Formula; Space group; Case; Method; Remark; Result
orthorhombic FeNiB₂; Pmn2₁; (010) face, 15.6-Å-thick slab; PBE; doubtful; "mean nearest-neighbor separation 1.953 Å; height difference between the highest and lowest nuclei in the film 14.44 Å; shortest nearest-neighbor distance 1.800 Å"
zinc fluoride; -; (001)-oriented slab, ~8 Å thick, outermost Zn replaced by Cd; PBEsol; -; "mean nearest-neighbor separation 2.013 Å; distance between the outermost atomic planes 6.602 Å; dNN between a substituted site and the rest of the film 2.059 Å"
cubic ThPdSn; F4̄3m; (110) face, 9.5-Å-thick slab; r²SCAN; -; "mean nearest-neighbor separation 2.806 Å; height difference between the highest and lowest nuclei in the film 7.307 Å; shortest nearest-neighbor distance 2.756 Å"
YSc2InAlN5; Imm2; (010) surface, 6.9 Å film; r²SCAN; -; "mean nearest-neighbor separation 2.190 Å; height difference between the highest and lowest nuclei in the film 4.736 Å; shortest nearest-neighbor distance 2.037 Å"
rhombohedral ordered AlSe₀.₅S₀.₅; R3m; freestanding sheet, 3-layer slab; PBE+D3(BJ); -; "mean nearest-neighbor separation 2.382 Å; distance between the outermost atomic planes 20.79 Å; average spacing between neighboring layers 7.988 Å"
monoclinic ordered W₀.₅Mo₀.₅; P2₁/m; (001) face, 5.2-Å-thick slab; PBE; -; "mean nearest-neighbor separation 2.532 Å; height difference between the highest and lowest nuclei in the film 3.528 Å; shortest nearest-neighbor distance 2.532 Å"
hexagonal Mg₃SeTe₂; P6₃mc; (101̄0) face, 3.9-Å-thick slab; PBE; -; "mean nearest-neighbor separation 2.630 Å; height difference between the highest and lowest nuclei in the film 2.342 Å; shortest nearest-neighbor distance 2.510 Å"
tantalum nitride; -; (112̄0)-oriented slab, ~10 Å thick, outermost Ta replaced by V; PBE; -; "mean nearest-neighbor separation 2.138 Å; distance between the outermost atomic planes 8.447 Å; dNN between a substituted site and the rest of the film 1.978 Å"